Calculated properties

orthorhombic GdScO3
functional: r2SCAN meta-GGA
net magnetic moment: 0.00 μB/atom

Cu2Zn4Si2O9 (space group No. 36)
functional: r2SCAN meta-GGA
net magnetic moment: 0.00 μB/atom

Cs2Li7Pt14 (space group P-6)
functional: r2SCAN meta-GGA
net magnetic moment: 0.00 μB/atom

RbKAl2Ge2 (space group R3m)
functional: r2SCAN meta-GGA
net magnetic moment: 0.00 μB/atom

CsNi2Sb2 (space group I4/mmm)
functional: r2SCAN meta-GGA
net magnetic moment: 0.00 μB/atom

KLaAsCl (space group P4/mmm)
functional: r²SCAN+rVV10
net magnetic moment: 0.00 μB/atom

PdPbBi2 (space group P4/nmm)
functional: r2SCAN meta-GGA
net magnetic moment: 0.00 μB/atom

γ′-Ni3Al
functional: DFT (PBEsol)
net magnetic moment: 0.17 μB/atom
observed: saturation moment per atom = 0.0575 μB (L12)

Cs4PbCl6 (space group No. 167)
functional: r²SCAN+rVV10
net magnetic moment: 0.00 μB/atom

La2TeI2 (space group No. 166)
functional: vdW-DF-cx
net magnetic moment: 0.00 μB/atom

Gd2Pt8P (space group No. 38)
functional: r2SCAN meta-GGA
remark: the magnetic order is undecided
net magnetic moment: 1.28 μB/atom

Tb2Cu7Ga3 (space group No. 10)
functional: r2SCAN meta-GGA
remark: 4f moments left out
net magnetic moment: 0.00 μB/atom

NaCuO2 (space group Cmcm)
functional: BEEF-vdW
net magnetic moment: 0.00 μB/atom

Sr2LaCu4 (space group No. 166)
functional: DFT (PBE)
net magnetic moment: 0.00 μB/atom

Pb(OH)2 (space group No. 164)
functional: r²SCAN+rVV10
net magnetic moment: 0.00 μB/atom

LiAlGe (space group No. 129)
functional: r2SCAN meta-GGA
net magnetic moment: 0.00 μB/atom